First-principles data

DFT (r2SCAN) gives Co₅Mn(311) surface in Cmmm, #65 an E_surf of 2.37 J/m2.
DFT (r2SCAN) predicts that ZnSn2O5 in Cmcm has a ΔHf of -1.73 eV atom⁻¹.
DFT (r2SCAN) predicts that Al5C3N in P63mc has a compression modulus of 176 GPa.
DFT (r2SCAN) predicts that the (101) surface of Pr2Ni3Ge5 in Ibam (no spin) has a workfunction of 3.90 eV.
DFT (r2SCAN) gives AlCo₂(001) surface in P4/mmm, #123 an E_surf of 2.37 J/m2.
DFT (r2SCAN) gives the (201) facet of okayamalite (B₂Ca₂O₇Si) a valence band maximum below the vacuum level of 6.48 eV.
DFT (r2SCAN) predicts that C₃TiZr₂ in P3̄m1, #164 has a shear modulus G of 171.9 GPa and a tensile modulus of 415 GPa.
DFT (r2SCAN) gives wurtz-stannite Ag₂CdGeS₄ an optical dielectric constant calculated with r2SCAN of 6.32.
the RPA on formation and cohesion (on r2SCAN's orbitals) predicts that BaPt₂Sn₂ in P2₁/m, #11 has an E_coh (RPA) of 4.78 eV atom⁻¹.
DFT (r2SCAN) predicts that Fe₁₃Pt₃ in Amm2, #38 has a volume of 12.7 Å³/atom.
hybrid DFT (HSE06) gives Hf₂N₄Zr in Pnma, #62 a ΔHf of -1.72 eV atom⁻¹.
hybrid DFT (HSE06) predicts that B₃₆CMg₃Si₉ in R3m, #160 has a calculated Eg^dir of 1.64 eV.